First-principles data

Task: estimate the r2SCAN meta-GGA result for Sc2HfAlN (P4/mmm).
Answer: atomic volume 17 Å^3/atom

Task: estimate the GGA-PBEsol result for monoclinic ordered Mg0.25Zn0.75Se0.5S0.25Te0.25 (Cm, monoclinic) (remark: doubtful).
Answer: ε∞ (isotropic average) 6.881 and orientationally averaged refractive index in the long-wavelength limit 2.623

Task: estimate the HISS result for tetragonal Ni2Cu2Sn intermetallic (I4mm, tetragonal).
Answer: DOS within ~0.2 eV of EF 0.308 states/eV per atom

Q: What does BEEF-vdW give for tetragonal silver scandium sulfide AgScS2 (P-4m2, tetragonal)?
A: The lowest zone-center optical phonon frequency (negative if imaginary) is 44.63 cm^-1.

Q: What does r2SCAN meta-GGA give for Li6SbO5I (F-43m)?
A: The formation energy per atom is -1.8 eV/atom.

Q: What does r2SCAN+SOC give for orthorhombic Sc2HfPt3 intermetallic (Immm, orthorhombic)?
A: The DOS within ~0.2 eV of EF is 0.431 states/eV per atom.

Q: What does GGA-PBEsol give for monoclinic Lu6As2PSb3 (C2/m, monoclinic) (in the unit cell of La6As2PSb3)?
A: The DOS within ~0.4 eV of EF is 0.160 states/eV per atom.

Task: estimate the HSE06 hybrid DFT result for C40 WSi2 (-1% uniaxial deformation along [1-100]).
Answer: theoretical minimum vertical band gap 1.143 eV

When GeO2 (rutile, P42/mnm) is measured, the highest zone-centre phonon is 870 cm⁻¹ (single crystal, B2g, Raman).
Q: What does MACE-MPA-0 (machine-learned potential) give for cubic GeO2 (Pa-3, cubic) (remark: without LO-TO splitting)?
A: The ω_max(Γ) is 641 cm^-1.

Q: What does HSE06 hybrid DFT give for monoclinic PtAl7 intermetallic (C2/m, monoclinic)?
A: The theoretical band gap is 0.0 eV.

Q: What does GGA-PBEsol give for NiAs-type TiAs (P63/mmc, hexagonal) (P = 8 GPa)?
A: The basal-plane ρe-ph at 300 K is 44.78 uOhm cm, the phonon-limited electrical resistivity ρc at 300 K is 25.34 uOhm cm, the λ is 0.361 and the electron mean free path at 300 K is 3.695 nm.

Task: estimate the DFT-LDA result for hexagonal HfZr2 intermetallic (P6/mmm, hexagonal) (remark: without LO-TO splitting).
Answer: ω_max(Γ) 168 cm^-1

Task: estimate the optB86b-vdW result for monoclinic AuCs4HCl2 (P2/m, monoclinic) (remark: doubtful: it includes the strain energy of another functional's geometry).
Answer: formation energy per atom -1.2 eV/atom

Q: What does SOGGA give for rhombohedral ordered Sn0.2Ge0.8 (R3m, rhombohedral) (P = 6 GPa)?
A: The theoretical band gap is 0.0 eV.

Task: estimate the HSE06+BSE result for tetragonal SrC2 (I4/mmm) (-2.4% biaxial strain in the (110) plane).
Answer: Eb (lowest direct exciton) 0.715 eV and real part of the complex refractive index at 589 nm with excitonic effects 2.021

Q: What does HSE06 hybrid DFT give for rhombohedral silver aluminum sulfide AgAlS2 (R3m, rhombohedral) (remark: doubtful: it includes the strain energy of another functional's geometry)?
A: The formation energy per atom is -0.8 eV/atom.